Computed values

formula; space group; method; result
Hf2La2O7; P2_1, No. 4; r2SCAN; "avg. Bader vol. (La) 18.5 Å3; avg. Bader vol. (Hf) 10.1 Å3; avg. Bader vol. (O) 14.2 Å3"
NaPaCl5; C2/c; r²SCAN+rVV10; volume 31 Å3/atom